First-principles data

Ru3IrNiAl5 in P4mm, Cu dopant on a Ni site (CuNi), site fraction 1/4; optB88-vdW; DOS near E_F (about ±0.4 eV) 0.462 states/eV per atom
MoPt2SeS4Te in P1; HSE06; computed bandgap energy 0.67 eV
LaCoC2 in Cc; PBEsol+DMFT; maximum dynamically screened moment of a d shell in the paramagnetic state 0.128 μ_B; maximum equal-time d-shell moment 1.429 μ_B; mass enhancement factor 1.254
Rb2MgCdF6 in Fm-3m, neutral missing Rb atom (VRb), 30-atom host supercell; DD-RSH-CAM (remark: doubtful: the run may have ended in a false, metastable or unconverged electronic or spin state); computed largest energy gap near the Fermi level 8.714 eV; computed electronic gap between occupied and empty levels 0.000 eV; largest atomic spin magnetic moment 0.131 μ_B
Sr8AuAs5 in I-4, neutral Sr vacancy (site 1 of 2), 28-atom cell; r2SCAN; mean radial displacement of the defect's first coordination shell (positive outward) -0.058 Å; maximum displacement of a host atom from its unrelaxed position 0.548 Å
BaRuP(101) surface in P4/nmm, 11.2 Å thick; PBEsol; electron work function 3.17 eV
orthorhombic PtSi in Pnma, Zr substituting for Pt, 25% Zr; LDA; DOS near E_F (about ±0.4 eV) 0.472 states/eV per atom
MgGdAg(10-10) surface in P-62m, 6.6 Å thick; r2SCAN (remark: not the ground state; doubtful: the result may have an error that comes from the set-up or the analysis); largest atomic spin magnetic moment 7.552 μ_B
Ba2YInAg2S2Se4 in C2/m; r2SCAN (remark: doubtful: the cell and its end members may not have kept one structure); enthalpy of mixing ΔH_mix from the Cmcm end members BaYAgSSe2 and BaInAgSSe2 1.270 meV per atom
MgZrN2(100) surface in Pnma, 9.6 Å thick; PET-OMat-S (machine-learned potential); γ_surf 1.34 J m-2
cubic cesium sodium iron chloride(110) surface, 7.3 Å thick; HSE06; largest atomic spin magnetic moment 4.147 μ_B
α-Cu3V2O8 in P-1, Mo substituting for V, 1 in 4; r2SCAN; lattice constant a 5.188 Å; lattice parameter b 5.385 Å; lattice parameter c 6.552 Å; average of the 4 shortest interatomic distances from the doping site 1.783 Å; atomic volume change ΔΩ/Ω_0 2.324 %
Co7ReFe8 in Fd-3m, well-separated dopants; r2SCAN; minimum distance between the two rhenium atoms 4.959 Å
Ga4As3Sb in C2221, S dopant on an As site (SAs) (site 1 of 2), site fraction 1/12; r2SCAN; lattice constant a 11.61 Å; lattice parameter b 11.58 Å; lattice parameter c 5.791 Å; average of the 4 shortest interatomic distances from the doping site 2.505 Å; atomic volume change ΔΩ/Ω_0 0.587 %
SrRuGe3 in I4mm, (100) surface, 11.1 Å film; HSE06; electron work function 3.80 eV
nickel disulfide, Pt dopant on a Ni site (PtNi) in a sheet, site fraction 1/8; PET-OMat-S (machine-learned potential); substitutional energy -0.06 eV
Ti2Mo5 in R-3m, (0001) surface, 6.4 Å film; rMS-RPBEl; electron work function 3.55 eV
Cs2NbSeCl5(100) surface in I4mm, 14.6 Å thick; HSE12 (remark: doubtful: it includes the strain energy of another functional's geometry); γ_surf 0.07 J m-2
YNiCuZn in R3m, (11-20) surface, 6.2 Å film; rMS-RPBEl; DOS near E_F (about ±0.2 eV) 0.504 states/eV per atom
Sb4Se3Te3(010) surface in Immm, 6.0 Å thick; PBEsol; ⟨d_NN⟩ 2.776 Å; separation of the film's two opposite outermost atomic planes 3.843 Å; separation of the closest pair of atoms 2.592 Å
L21 ScCu2Al(110) surface, 8.7 Å thick; LDA (VWN) (remark: doubtful: it includes the strain energy of another functional's geometry); γ_surf 1.79 J m-2
CoSn2, (100) film, about 13 Å thick, with Zr for the outermost Sn; HSE12s; DOS near E_F (about ±0.2 eV) 0.522 states/eV per atom
NiAs-type IrSn, Sb dopant on an Ir site (SbIr), dopant: Sb, 16.7%; r2SCAN; DOS near E_F (about ±0.4 eV) 0.458 states/eV per atom
AuBiO2 in C2/m, neutral Bi antisite on the Au site (BiAu) (site 2 of 2), 32-atom host supercell; r2SCAN (remark: doubtful: differences from other cells or methods may come from unequal k-meshes, smearings or other settings); largest atomic spin magnetic moment 0.356 μ_B
Y5Ge3C in P63/mcm, Zn dopant on a Ge site (ZnGe), site fraction 1/12; PET-MAD-S 1.6 (machine-learned potential); substitutional energy 1.55 eV
LaRhNiAl2(100) surface in P4/nmm, 4.3 Å thick; MACE-MPA-0 (machine-learned potential); γ_surf 1.12 J m-2
2H-vanadium disulfide, Ta dopant on a vanadium site (Ta(V)), site fraction 1/8; r²SCAN+D3(BJ); lattice constant a 3.194 Å; lattice parameter c 12.08 Å; average of the 6 shortest interatomic distances from the doping site 2.424 Å; atomic volume change ΔΩ/Ω_0 2.110 %
NbFeCo4 in F-43m; r2SCAN; DOS near E_F (about ±0.4 eV) 1.031 states/eV per atom; spin polarisation in the vicinity of the Fermi level -57.48 %; largest atomic spin magnetic moment 2.891 μ_B
RbScTe2 in R-3m, (11-20) surface, 6.4 Å film; PBEsol; electron affinity 3.28 eV
ScFe4Ga in F-43m; HSE06; DOS near E_F (about ±0.4 eV) 0.373 states/eV per atom; spin polarisation in the vicinity of the Fermi level -15.79 %; largest atomic spin magnetic moment 2.979 μ_B
Na2Al2SSe3 in C2, Sn dopant on an Al site (SnAl), site fraction 1/8; SCAN+rVV10 (remark: doubtful: it includes the strain energy of another functional's geometry); substitutional energy 2.65 eV
Sc3P(010) surface in Pnma, 8.3 Å thick; r2SCAN; DOS near E_F (about ±0.2 eV) 1.070 states/eV per atom